Calculated properties

formula; space group; method; result
BaGeTe2; C2/c; r2SCAN+rVV10; "Pugh's ratio B/G 2.49; longitudinal sound velocity 2.78 km s⁻¹; transverse speed of sound 1.42 km s⁻¹; average sound speed v_avg 1.59 km s⁻¹; Debye temperature θD 141 K; minimal lattice thermal conductivity (k_min) 0.28 W/mK"
Sn7Te10; R-3m; r2SCAN+rVV10; V/N 31.7 A^3/atom
RbYZnCl6; P-31c; r2SCAN+rVV10; "principal component of the electric field gradient at the rubidium site -2.33 ×10²¹ V/m²; rubidium electric field gradient (EFG) asymmetry parameter 0.00; absolute value of eQV_zz/h at the rubidium nucleus 7.53 MHz; highest-frequency Rb NQR line 3.76 MHz; principal component of the electric field gradient at the yttrium site 1.58 ×10²¹ V/m²; yttrium electric field gradient (EFG) asymmetry parameter 0.00"
ZnSnP4O12; C2/c, #15; r2SCAN; electron effective mass 1.50 m_e